## LaCrO3 in Pm-3m, #221
LAK results
remark: not the ground state
total magnetic moment per atom: 0.6 μB per atom

## KCrO2 in C2/m, #12
PBE results
total magnetic moment per atom: 0.0 μB per atom

## CuZn3O4 in P3m1, #156, cell parameters taken from CdZn3O4
PBE results
total magnetic moment per atom: 0.1 μB per atom

## TiHf2NbO8 in Pmmm, #47, (100) in-plane biaxial strain of -1.2%
SCAN results
total magnetic moment per atom: 0.0 μB per atom

## MgMnSe2 in Cm, #8, (001) in-plane biaxial strain of +1.5%
PBE results
total magnetic moment per atom: 1.2 μB per atom

## NbReS2Se2 in P-6m2, #187
r²SCAN+rVV10 results
total magnetic moment per atom: 0.1 μB per atom

## LaYCo4P4 in C2/m, spins ferromagnetic
PBE results
total magnetic moment per atom: 0.3 μB per atom

## Co2CuAg in P3m1
PW91 results
total magnetic moment per atom: 0.8 μB per atom

## FeCoAgPb in F-43m, #216
PBE results
total magnetic moment per atom: 1.1 μB per atom

## NiO in R-3m, #166, ε_[11-20] = +2%, uniaxial
PBEsol+U results
total magnetic moment per atom: 0.0 μB per atom

## MnFe2 in Fmmm, #69, +3% [001]/[100] shear strain
LAK results
total magnetic moment per atom: 2.8 μB per atom

## CoNiI4 in C2/m, #12, (100) in-plane biaxial strain of +1%
rev-vdW-DF2 results
total magnetic moment per atom: 0.5 μB per atom

## Zn2SmNd in Fm-3m
LDA results
total magnetic moment per atom: 2.6 μB per atom

## CuAgCr2Ti2S8 in Imm2, #44, ε_[100] = +3%, uniaxial
r2SCAN results
total magnetic moment per atom: 0.4 μB per atom

## ZrVN2 in P4/mmm
PBEsol results
remark: doubtful
total magnetic moment per atom: 0.1 μB per atom

## Sc2RuAlO6 in I4/m, #87
HSE03 results
total magnetic moment per atom: 0.1 μB per atom